First-principles data

According to r²SCAN, cubic La₃RhIn₄ in Im3̄m (remark: doubtful: the cell and its end members may not have kept one structure) has a mixing energy relative to RhIn and LaIn in the Pm3̄m structure of 333.5 meV per atom.